* amorphous HfO₂ slab, bare before O was replaced by 2 Cl at 7.5 per nm², recoil ejection of HfCl3 from the surface, kick along the outward normal to the group HfCl3 as a whole, which has 3 Hf-Cl bonds to the surface and whose Hf lies 1.39 Å below the highest atom, 1.19 nm² cell at 0 K, one trajectory after a recoil of 4.456 eV, the departing fragment being the kicked atoms with any ligands that hung on them, less any that have broken away: r2SCAN molecular dynamics (remark: a learned potential made the glass) magnetization inside the outgoing fragment's atomic spheres at 32.04 fs 0.00 μB, magnetization inside the outgoing fragment's atomic spheres at 62.04 fs 0.00 μB, magnetization inside the outgoing fragment's atomic spheres at 95.04 fs 0.00 μB, magnetization inside the outgoing fragment's atomic spheres at 134.04 fs 0.00 μB, magnetization inside the outgoing fragment's atomic spheres at 173.04 fs 0.00 μB, magnetization inside the outgoing fragment's atomic spheres at 218.04 fs 0.00 μB
* (100) silicon substrate, originally bare with buckled dimers in a p(2×2) pattern, that has taken up 8.5 × 10¹⁴ Cl atoms cm⁻², recoil ejection of Cl from the surface, kick along the outward normal to the Cl atom, which has 1 Cl-Si bond to the surface and is outermost, 1.18 nm² cell at 0 K, one trajectory after a recoil of 4.509 eV, the departing fragment being the kicked atoms with any ligands that hung on them, less any that have broken away: r2SCAN molecular dynamics (remark: may be off, as the trajectory didn't conserve energy well) magnetization inside the outgoing fragment's atomic spheres at 10.49 fs 0.00 μB, magnetization inside the outgoing fragment's atomic spheres at 23.27 fs 0.00 μB, magnetization inside the outgoing fragment's atomic spheres at 39.39 fs 0.00 μB, magnetization inside the outgoing fragment's atomic spheres at 105.2 fs 0.06 μB, magnetization inside the outgoing fragment's atomic spheres at 176.65 fs 0.05 μB, magnetization inside the outgoing fragment's atomic spheres at 243.97 fs 0.10 μB
* α-quartz SiO₂(0001), geminal silanol density 9.7 nm⁻², OH-to-Cl conversion 0.7 nm⁻², recoil ejection of SiCl(OH) from the surface, kick along the outward normal to the group SiCl(OH) as a whole, which has 2 Si-O bonds to the surface and whose Si lies 1.60 Å below the highest atom, 1.44 nm² cell at 0 K, one trajectory after a recoil of 21.83 eV, the departing fragment being the kicked atoms with any ligands that hung on them, less any that have broken away: r2SCAN molecular dynamics magnetization inside the outgoing fragment's atomic spheres at 7.49 fs 0.00 μB, magnetization inside the outgoing fragment's atomic spheres at 15.15 fs 0.00 μB, magnetization inside the outgoing fragment's atomic spheres at 24.83 fs 0.00 μB, magnetization inside the outgoing fragment's atomic spheres at 35.63 fs 0.00 μB, magnetization inside the outgoing fragment's atomic spheres at 50.92 fs 0.00 μB, magnetization inside the outgoing fragment's atomic spheres at 68.92 fs 0.25 μB